Simulation summary

With HSE06 hybrid DFT, we obtain for a Ga atom (bonded to 4 As at 2.46 Å; 6.4 Å into the Al0.25Ga0.75As from the interface) in a stack of coherent epitaxial film of Al₀.₂₅Ga₀.₇₅As on the (001) surface of GaAs (remark: one small model of the interface; the alloy is an ordered stand-in) an intrinsic-atomic-orbital (IAO) charge of Ga (ground state) of 0.09 e.

With HSE06 hybrid DFT, we obtain for a Ga atom (bonded to 4 O at 1.84 to 1.91 Å; 3.1 Å into the amorphous In3GaZn2O8 from the interface) in a stack of amorphous Al2O3 on amorphous In3GaZn2O8 (remark: one small model of the interface) an intrinsic-atomic-orbital (IAO) charge of Ga (ground state) of 1.06 e.